Crystal & Symmetry & Case & Functional & Result \\
\hline
monoclinic RuSeTe & P2$_1$/c, No. 14 & - & MGGAC & electron effective mass 0.58 m_e \\
(11-20) trigonal RbSnInCl$_6$ surface & P312, No. 149 & t$_{film}$ = 10.6 Å & r2SCAN & mean distance to the nearest neighbour 2.580 Å; distance between the film's outermost nuclei 10.44 Å; shortest distance between two atoms 2.357 Å \\
rhombohedral SrPdBi$_2$O$_6$ & R3, No. 146 & - & HISS & computed widest gap near the Fermi level 3.035 eV; computed gap between filled and empty levels 3.035 eV \\
calcium & - & thin film exposing the (0001) face, ≈13 Å thick, Ca → La substitution at the outermost Ca sites & WC & density of states within about 0.2 eV of the Fermi level 2.288 states/eV per atom \\
CaCuBi & - & thin film exposing the (110) face, approximately 9 Å thick & PBEsol & work function 3.2 eV \\
HfTiS2Se2 & Pm & sheet, 2 layers & r2SCAN+D3(BJ) & mean distance to the nearest neighbour 2.500 Å; height between the outermost atoms 9.063 Å; mean spacing of the layers 5.929 Å \\
monoclinic Cd$_3$Hg$_2$S$_3$Se$_2$ & C2, No. 5 & - & HSE06 & shortest distance between two atoms 2.550 Å \\
tetragonal Ni$_8$P & I4/mmm, No. 139 & Pt$_{\mathrm{Ni}}$ center (next to 11 Ni and 1 P), substitution level 1/24 & PBEsol & density of states within about 0.4 eV of the Fermi level 1.342 states/eV per atom; spin polarisation near the Fermi level -24.79 %; net spin moment of the cell 6.358 μB; largest spin moment on one atom 0.370 μB \\